DFT results

ordered In0.5Al0.25Ga0.25Te0.75Se0.25 (Cm, No. 8) was studied in LDA (remark: doubtful: it includes the strain energy of another functional's geometry), where its energy of mixing from In2AlGaSe4 and In2AlGaTe4 in the Cm structure equals -2.896 meV/atom.